First-principles data

reaction ZrCp2Cl2* + AlI2* → ZrCp2Cl* + AlClI2* on Al-terminated D023-ZrAl3(110) by optB88-vdW//rev-vdW-DF2 (remark: this method puts whole depositions too far uphill) → reaction energy for separately adsorbed reactants and products -0.43 eV
amorphous In-Ga-O with In:Ga = 1:2, O atom (neighbours In at 2.06 Å (which has 6 O), In at 2.10 Å (5 O), In at 2.31 Å (6 O); 3.85 Å from the defect) at an O vacancy holding one H (charge 0; as H on metal; the missing O was bonded to 1 In and 2 Ga; nearest metals Ga at 1.8 Å, Ga at 1.9 Å, In at 2.5 Å, In at 3.3 Å and Ga at 3.4 Å) by DFT-r2SCAN (remark: a learned potential made the glass; this form is never the stable one in HSE06) → atomic s spin population ρs in the PAW sphere 0.005 electrons, p-projected spin density integrated over the atomic PAW sphere 0.055 electrons